Computed values

Formula; Case; Functional; Remark; Core-level W 4f7/2 binding-energy shift (relative to W bonded to 4 N in gaseous W(NtBu)2(NMe2)2) [eV]
α-cristobalite SiO2(101) with 4.9 single silanols per nm²; "W atom (in C10H24N3O3W; bonded to 3 N, and to O of the surface) of the adsorbed product of the step O-W(NtBu)2(NMe2)* + O3 → O-W(NtBu)2(NMeCH2-OOOH)* (earlier: W(NtBu)2(NMe2)2 binds at O-H and loses NMe2 as HNMe2), coverage 0.61 per nm²"; PBEsol ΔSCF on r2SCAN+rVV10 geometries; "not checked against measurements; the product may have lower forms; less sure for a transition metal in a compound"; 1.11